Simulation summary

1. cubic Sc2O3 (Ia-3), O monovacancy, in the q = +2 charge state: r2SCAN (remark: such values missed their lab check, which had only other elements) mean Sc 2p BE shift vs. defect-free bulk in the initial-state approximation (2 atoms 2.3 Å from the defect centre, lower-valued of 2 groups at this distance) 0.35 eV, Sc 2p BE shift vs. defect-free bulk in the initial-state approximation (single atom 2.3 Å from the defect centre, higher-valued of 2 environments at this distance) 0.45 eV, initial-state Sc 2p core-level binding energy shift relative to the pristine crystal for an atom 2.4 Å from the defect center 0.44 eV, initial-state Sc 2p core-level binding energy shift relative to the pristine crystal for an atom 3.7 Å from the defect center 0.52 eV